Computed values

Crystal; Symmetry; Method; Result
monoclinic MoOF2; Cc, no. 9; r2SCAN+U; theoretical minimum direct energy gap 0.81 eV
tetragonal EuLuN2; P4/nmm, no. 129; r²SCAN; V/N 14.6 Å^3/atom